amorphous Si3N4 with 4.3 NH2 and 4.3 NH per 100 Å² of surface, reaction N-H* + Ru(EtCp)2 → N-Ru(EtCp)* + EtCpH (Ru(EtCp)2 = bis(ethylcyclopentadienyl)ruthenium) at a full inhibitor layer of butyltrihydroxysilane (bound by Si(nBu)(OH)3 + NH2* → SiC4H11O3* + NH3; 3.4 per nm²), less one molecule per cell,, lateral cell area 1.16 nm², under 10 Pa of gas by transition-state theory on r2SCAN+rVV10 (remark: not checked against measurements; an unconfirmed saddle; its edge-sharing tetrahedra may be unusually reactive; one patch of a glass that a learned potential made; the reference layer relaxed to a lower form; the slab has a lower form; with estimated vibrations) -> log₁₀ of the Arrhenius prefactor for the surface reaction starting from the adsorbed state, in s⁻¹, at 250 °C 12.9, base-10 logarithm of the unimolecular rate constant from the adsorbed state in s⁻¹ at 250 °C -20.4
wurtzite AlN with Ca on 16.7% of the cation sites and Si on 16.7% of the cation sites, (0001) film at -2% biaxial strain, one quasi-random Al32Ca8Si8N48 cell by DFT-LDA (remark: not checked against measurements) -> clamped static relative permittivity perpendicular to the c axis 9.19, clamped static relative permittivity along the c axis 10.95
alpha-quartz SiO2 (space group P3221), Ge on Si's site next to interstitial F, charge 0, spin 1/2, about C1 symmetry, nucleus: O with 2 Si at 1.61 Å, 2.75 Å from the atom with the most spin by HSE (remark: HSE06, which gave the structure, may spread the hole too far) -> spin-up minus spin-down p occupation in the atom's PAW sphere 0.012 electrons
amorphous In-Ga-Zn oxide (In:Ga:Zn = 1:3:6), Zn atom (neighbours O at 1.85, 1.90 and 1.91 Å; nearest metal Zn at 2.97 Å; 2.32 Å from the defect) at an O vacancy (charge +2; the missing O was bonded to 1 In, 2 Ga and 1 Zn; nearest metals Zn at 2.3 Å, In at 2.6 Å, Ga at 2.8 Å, Ga at 2.9 Å and Ga at 3.1 Å) by r2SCAN ΔSCF (remark: not checked against measurements; a learned potential made the glass; without the cell's charged background, about 0.2 eV higher per unit of positive charge) -> E_B(Zn 2p) − ⟨E_B(Zn 2p, defect-free film)⟩ 0.82 eV
Ge–Ge scission by HF in aqueous media (germanium modeled as the Ge(GeH3)(OH)2–GeH3 cluster), explicit solvation by 3 further H2O, 1 mol dm⁻³ etchant, by an associative mechanism by ωB97M-V/SMD//B3LYP-D4 (remark: this method missed its lab check; ωB97M-V's barriers for Ge and SiGe are far above those from measured etch rates) -> gas-phase electronic contribution to the activation free energy at 25 °C 94.5 kJ/mol, implicit-solvent correction to the activation free energy at 25 °C -2.8 kJ/mol, ΔZPE term of the free-energy barrier ΔG‡ at 25 °C -10.7 kJ/mol, thermal enthalpy contribution to the Gibbs free energy of activation at 25 °C 0.1 kJ/mol, entropic barrier −TΔS‡ at 25 °C 49.3 kJ/mol
In-Ga-Zn oxide (amorphous, 5:1:6 metal atomic ratio), O vacancy (charge +1; the missing O was bonded to 2 In and 1 Ga; nearest metals Ga at 1.6 Å, In at 2.0 Å, Zn at 3.2 Å, Zn at 3.3 Å and In at 3.3 Å) by HSE06 on r2SCAN geometries (remark: not checked against measurements; a learned potential made the glass; this form is never the stable one in HSE06) -> standard deviation of the complete electron paramagnetic resonance line shape from hyperfine coupling to indium, gallium and hydrogen nuclei 170.0 mT, overall ESR hyperfine broadening from In, Ga and H nuclei (standard deviation σ, single dominant nucleus excluded) 27.5 mT, spin participation ratio (as a fraction of a cell of about 160 atoms) 0.052
HCl-mediated Si–N bond cleavage in the SiF3-N(SiH3)2 cluster model of SiN_x in water, 3 extra explicit H2O, [preassociated etchant] = 1 M, associative mechanism by PBE0-D3(BJ)/SMD//B3LYP-D4 (remark: this method missed its lab check; the change with temperature is unreliable; ωB97M-V's Si-N barriers are far below those from measured etch rates) -> log₁₀(k_TST/s⁻¹) per bond (80 °C, [preassociated etchant] = 1 M) 2.7
Σ75 (7-51)[11-2] symmetric tilt grain boundary in fcc Rh by PBEsol + Landauer transport (remark: the same calculation in r2SCAN missed its lab check) -> resistance–area product (RA) 0.300 fΩ m², mean electron reflectivity 41.0 %, ballistic Landauer conductance per unit area 1.367 ×10¹⁵ S/m²
the reaction MoO2* → MoO* + O* on Mo/Si-terminated tetragonal MoSi2(110) by RPBE//rev-vdW-DF2 -> E_a from the adsorbed reactant 1.43 eV
formation of the Cl⁺ fragment ion from gaseous OsOCl3⁺ by neutral loss of OsOCl2 by ωB97M-V//ωB97X-D3(BJ) (remark: not checked against measurements) -> dissociation energy at 0 K 6.03 eV
Mo(111): cyclo[CH(CH2CH3)CH2CH2CH2CH2CH2]* → cyclo[C(CH2CH3)CH2CH2CH2CH2CH2]* + H* by RPBE//rev-vdW-DF2 (remark: not checked against measurements) -> ΔE_r (each adsorbed species calculated separately) 0.51 eV
the bcc Mo(110) / fcc Ir(111) junction, listed from the bottom up, matched at 11:12 surface cells, strained by up to 1.8%, each crystal's close-packed rows turned from the last one's by 13° by r2SCAN + Landauer transport (remark: this method missed its lab check; an idealized interface) -> resistance–area product (RA) 0.992 fΩ m², mean electron reflectivity seen from the lower Mo 49.2 %, average electron reflection coefficient, incident from the top Ir 68.7 %, ballistic Landauer conductance per unit area 0.5938 ×10¹⁵ S/m²
amorphous Al2O3 with 7.2 OH per 100 Å² of surface, reaction Mo(PhEt)2 → Mo(PhEt)* + PhEt (Mo(PhEt)2 = bis(ethylbenzene)molybdenum), lateral cell area 2.22 nm², under 10 Pa of gas by transition-state theory on HSE06-D3(BJ)//r2SCAN+rVV10 (remark: r2SCAN+rVV10 missed its lab check on sticking probabilities; a lower path may exist; one patch of a glass that a learned potential made; other bonds change too; the saddle may be that of another motion; the slab has a lower form; with estimated vibrations) -> base-10 logarithm of the unimolecular rate constant from the adsorbed state in s⁻¹ at 250 °C -8.3
In-Ga-Zn oxide (amorphous, 2:2:1 metal atomic ratio), Zn atom (bonded to 4 O; 2.95 Å from the defect) at interstitial H (charge -1; as H on metal; nearest metals In at 1.9 Å, In at 2.0 Å, In at 2.2 Å, Zn at 2.9 Å and Ga at 3.2 Å) by r²SCAN (remark: not checked against measurements; a learned potential made the glass; usually not the lowest form at this charge; without the cell's charged background, about 0.2 eV higher per unit of positive charge; with the core hole its sign may differ) -> initial-state Zn 1s core-level shift (CLS) from the mean Zn binding energy in the defect-free film -0.12 eV, initial-state Zn 1s core-level binding energy shift relative to the same atom in the defect-free structure -0.16 eV
the gas-phase dissociation Ge(GeH3)Cl3 → GeCl3 + GeH3 by ωB97M-V//ωB97X-D3(BJ) (remark: not checked against measurements) -> ΔE_diss(0 K) 2.82 eV
gas-phase dissociative electron attachment e⁻ + cyclohexanone → C6H9O (SMILES O=C1[CH]CCCC1) + H⁻ by PBE0-D3(BJ)//ωB97X-D3(BJ) (remark: not checked against measurements) -> E_th (thermochemical, 0 K) 3.07 eV
sublimation 2 Al(tmeda)H3(s) → Al2C12H38N4(g), infinite chains, sp. gr. P21/c, primitive cell containing 4 f.u. by PBE0-D4//rev-vdW-DF2 (remark: the same calculation in rev-vdW-DF2 missed its lab check on differences between like compounds) -> magnitude of the static lattice energy (vibrations neglected) 158.5 kJ/mol, Δ_subH at 298 K 152.4 kJ/mol
beta-Ga2O3, substitutional N impurity at the O site (NO), O site in a shell of 3 Ga, mean radius 1.91 Å, charge states +4 and +3 with net moments of 1 μB and 0 μB respectively by r²SCAN (remark: it has rearranged away from the named sites; the same atoms are lower as another defect; one charge is never the lowest (negative U); the spin is unsure; such values missed their lab check) -> effective mode energy in charge state +4, one-dimensional +4/+3 configuration coordinate 32 meV, lattice relaxation energy in charge state +3, starting from the relaxed structure of charge state +4 1.58 eV, Huang–Rhys factor S for relaxation in charge state +3 from the geometry of charge state +4 39, effective mode energy in charge state +3, one-dimensional +4/+3 configuration coordinate 36 meV, FWHM at 0 K of the luminescence from electron capture by a centre of charge +4 0.56 eV
adsorbed atomic N on (2×1) Ge(100) in which every dimer has one OH at one end and one H at the other, the OH ends all on the same side of the row, coverage 0.78 per nm², reacted: NH (with H from the surface, on Ge) by HSE06-D3//r2SCAN+rVV10 (remark: not checked against measurements; other products may be lower) -> energy change on reactive adsorption of the gas-phase molecule (negative if exothermic) -3.93 eV
4H-SiC (space group No. 186), substitutional O impurity at the C site paired with a substitutional P impurity at the Si site (OC–PSi), 4H polytype, charge +1, on the Si site with 4 C at 1.88 to 1.89 Å and the C site with 4 Si at 1.88 to 1.90 Å, atom: C with 1 P at 1.85 Å and 3 Si at 1.87 to 1.91 Å, 1.9 Å from the defect by r²SCAN -> QTAIM atomic charge of C in the ground state -2.47 e, C Bader charge variation ΔQ with respect to the perfect lattice 0.26 e
wurtzite CoO(0001) with 5.7 bridging OH per nm² (a model of cobalt's native oxide), reaction Ru(EtCp)2 → C14H17Ru* + H* (by C-H scission, and then H2O leaves to the gas; Ru(EtCp)2 = bis(ethylcyclopentadienyl)ruthenium) at a full inhibitor layer of aniline (bound by aniline + OH* → C6H6N* + H2O; 3.6 per nm²), less one molecule per cell,, 1.40 nm² cell by optB88-vdW//r2SCAN+rVV10 (remark: not checked against measurements; other bonds change too; the reference layer relaxed to a lower form; this method nearly closes the oxide's gap) -> E(adsorbed products) − E(separated reactants) 0.35 eV, overall reaction energy, separated reactants to separated products 1.46 eV
the gas-phase dissociative ionization e⁻ + Si(OMe)3(OPh) → Si(OMe)3⁺ + OPh + 2 e⁻ by PBE0-D3(BJ)//ωB97X-D3(BJ) (remark: not checked against measurements) -> E_th (thermochemical, 0 K) 10.51 eV
gaseous ZrCl2(NHMe), name: dichloro(methylamido)zirconium by ωB97M-V//ωB97X-D3(BJ) (remark: not checked against measurements) -> EA (adiabatic) 0.87 eV
gaseous NiBr2, name: nickel dibromide by ωB97M-V//ωB97X-D3(BJ) -> Ni 3d character of the orbital vacated on vertical ionization 72 %, Br 4p character of the orbital vacated on vertical ionization 25 %, √⟨r²⟩ of the orbital emptied upon vertical ionization 1.4 angstrom